Computed values

Q: What does r²SCAN give for KScS2 [C2] (on the lattice of KAlS2)?
A: The electron band mass is 2.04 m0.

Q: What does r2SCAN+D3(BJ) give for MoCl6 [P-31m] (at 0.5 GPa)?
A: The electron band mass is 0.96 m0.

Q: What does vdW-DF-cx give for orthorhombic LaTaN₂O [Fmmm, #69]?
A: The electron band mass is 0.35 m0.

Q: What does HSE06 give for AgYF4 [P4/mmm] (on the lattice of AgSbF4)?
A: The electron band mass is 0.59 m0.

Q: What does r²SCAN give for rhombohedral Al₃B₄N₇ [R3m, #160]?
A: The electron band mass is 0.42 m0.

Q: What does r²SCAN give for rhombohedral InGaAl₃P₅ [R3m, #160]?
A: The electron band mass is 0.36 m0.

Task: estimate the HSE06+D3(BJ) result for triclinic C₄H₈N₁₀O₈ [P1̄, #2] (-1.6% isotropic strain within the (010) plane) (remark: doubtful).
Answer: electron band mass 4.12 m0

Q: What does r²SCAN give for rhombohedral ScSbGa₂O₆ [R3, #146]?
A: The electron band mass is 0.90 m0.

Q: What does rVV10 give for orthorhombic CTe₂ [Pbcn, #60] (-1.6% isotropic strain within the (001) plane) (remark: doubtful)?
A: The electron band mass is 0.54 m0.

Task: estimate the AK13 result for Y2ScBiS6 [C2/m].
Answer: electron band mass 0.55 m0

Task: estimate the r2SCAN+rVV10 result for trigonal InSnCrCl₆ [P3, #143].
Answer: electron band mass 1.59 m0

Task: estimate the MS-PBEl result for orthorhombic LiLa₂O₃H [Immm, #71] ([100]–[010] shear strain: +3%).
Answer: electron band mass 0.65 m0

Task: estimate the HSE06 result for Cs2InSb [P21/m] (+1% uniaxial strain along [010]) (remark: doubtful).
Answer: electron band mass 0.62 m0

Task: estimate the rev-vdW-DF2 result for rhombohedral Pt₃S₅Se [R3, #146] (in the unit cell of Mo₃S₅Se).
Answer: electron band mass 0.43 m0

Task: estimate the mBEEF result for tetragonal LiCd₂GaS₄ [I4̄, #82] (+4.5% isotropic strain within the (001) plane).
Answer: electron band mass 0.25 m0

Q: What does SOGGA give for orthorhombic ScIn₂YN₄ [Pmm2, #25]?
A: The electron band mass is 0.24 m0.

Task: estimate the GGA-PBEsol result for rhombohedral HgMg₄Se₂Te₃ [R3m, #160] (uniaxial strain ε = +0.8% along [112̄0]).
Answer: electron band mass 0.11 m0

Task: estimate the GGA-PBEsol result for Hg2Zn5S5Se2 [R3m] (+1.6% biaxial strain in the (0001) plane).
Answer: electron band mass 0.08 m0

Task: estimate the GGA-PBEsol result for rhombohedral SrAsH [R3m, #160] (+0.75% isotropic strain within the (0001) plane).
Answer: electron band mass 0.35 m0

Task: estimate the LAK result for monoclinic Ga₂Al₃BAs₆ [Cm, #8] (+1.2% isotropic strain within the (010) plane).
Answer: electron band mass 0.20 m0

Q: What does r2SCAN+D3(BJ) give for Aurivillius-phase BaBi₂Nb₂O₉?
A: The electron band mass is 0.45 m0.

Task: estimate the GLLB-SC result for cubic Cd₆TiO₈ [Fm3̄m, #225] (pressure: 4 GPa) (remark: doubtful: the differences between the cells may be largely numerical noise or rounding).
Answer: electron band mass 0.26 m0

Q: What does MVS give for SrSc2S4 [I422] (on the lattice of SrAl2S4)?
A: The electron band mass is 0.88 m0.

Task: estimate the GGA-PBEsol result for tetragonal BaSrAg₂Te₂F₂ [P4mm, #99].
Answer: electron band mass 0.22 m0

Q: What does r2SCAN+rVV10 give for monoclinic CAsF₅N₂OS₂ [P2₁/c, #14]?
A: The electron band mass is 4.95 m0.

Q: What does PBEsol+D3(BJ) give for tetragonal LiCuBi₂O₂S₂ [P4̄m2, #115]?
A: The electron band mass is 0.34 m0.

Q: What does rVV10 give for monoclinic C₁₆H₁₂Se₂ [P2₁/c, #14] (remark: doubtful: the result may have an error that comes from the set-up or the analysis)?
A: The electron band mass is 6.11 m0.

Q: What does r²SCAN give for Mg2CdHgTe4 [I-4]?
A: The electron band mass is 0.15 m0.

Task: estimate the MVS result for triclinic CdAuF₅ [P1̄, #2] (in the unit cell of CaAuF₅).
Answer: electron band mass 2.56 m0

Q: What does r²SCAN give for 33R-SiC (pressure: 4 GPa)?
A: The electron band mass is 0.46 m0.
Measurements on SiC (α, wurtzite, P63mc) at ambient pressure find an electron mass of 0.6 m_e.

Task: estimate the r²SCAN result for Ba2CuO2F [R-3m].
Answer: electron band mass 1.16 m0

Q: What does LDA give for monoclinic C₁₂H₁₆CdN₂S₈ [C2/m, #12] (+0.8% isotropic strain within the (010) plane)?
A: The electron band mass is 1.70 m0.